Simulation summary

At the vdW-DF-cx level, Ba2IrO4 in I4/mmm shows a N(E) within ~0.4 eV of EF of 0.500 states/eV per atom.
At the DFT-LDA level, KGaTe2 in C2/m shows a N(E) within ~0.4 eV of EF of 0.396 states/eV per atom.
According to r2SCAN meta-GGA, Al in Immm has a N(E) within ~0.4 eV of EF of 0.387 states/eV per atom.
At the r2SCAN-L level, Sr2CaTaO6 in P2_1/c shows a N(E) within ~0.4 eV of EF of 1.016 states/eV per atom.
According to OFR2, Sr2Au3Ga6 in P31m has a N(E) within ~0.4 eV of EF of 0.409 states/eV per atom.
At the GGA-PBEsol level, CrFePd3Pt3 in Amm2 shows a N(E) within ~0.4 eV of EF of 1.196 states/eV per atom, a spin polarisation near the Fermi level of 14.63 %, a largest local magnetic moment (spin contribution) of 3.253 Bohr magnetons and a ΔE_mix vs. P4/mmm CrFePt6 and P4/mmm CrFePd6 of -12.85 meV per atom.
According to BEEF-vdW, a neutral Y vacancy (next to 3 Ge, 2 Se and 1 Te) in Y6Ge3Se2Te in C2/m (36-atom cell) has a N(E) within ~0.4 eV of EF of 0.365 states/eV per atom.
According to AM05, NiAs-type PtSn has a N(E) within ~0.4 eV of EF of 0.362 states/eV per atom.
At the GGA-PBEsol level, Pb replacing Ga (Pb(Ga)) (5-fold site) in LaAu4Ga3 in P4/mmm (1 in 12) shows a N(E) within ~0.4 eV of EF of 0.434 states/eV per atom.
According to GGA-PBEsol, Se replacing P (Se(P)) in Hf2NiP in P-1 (1 in 8) has a N(E) within ~0.4 eV of EF of 0.634 states/eV per atom.
At the GGA-PBEsol level, Ta4FeZn in P4/mcc shows a N(E) within ~0.4 eV of EF of 1.068 states/eV per atom, a Voigt–Reuss–Hill shear modulus of 80.28 GPa, a Young's modulus (Voigt–Reuss–Hill average) of 212.8 GPa, a single-crystal elastic constant C11 of 306.5 GPa, a single-crystal elastic constant C12 of 152.2 GPa and a single-crystal elastic constant C13 of 150.8 GPa.
According to MVS, Mg6CoNiAu4 in I4/mmm has a N(E) within ~0.4 eV of EF of 0.386 states/eV per atom, a spin polarisation near the Fermi level of -19.68 % and a largest local magnetic moment (spin contribution) of 1.617 Bohr magnetons.
According to r2SCAN meta-GGA, a neutral Si vacancy (site 3 of 5) in Pt7PdGe3Si5 in Pm (32-atom cell) has a N(E) within ~0.4 eV of EF of 0.226 states/eV per atom.
At the MS-PBEl level, a neutral vacant Sc site (Vac(Sc)) (site 1 of 2) in Sc6O5 in C2/m (33-atom cell) shows a N(E) within ~0.4 eV of EF of 0.442 states/eV per atom.
According to GGA-PBEsol, La2MnPd3Sb4 in C222 (remark: not the ground state) has a N(E) within ~0.4 eV of EF of 0.559 states/eV per atom, a spin polarisation near the Fermi level of -29.14 % and a largest local magnetic moment (spin contribution) of 3.534 Bohr magnetons.
At the vdW-DF level, Ga5Al2N5As2 in Cm shows a N(E) within ~0.4 eV of EF of 0.051 states/eV per atom.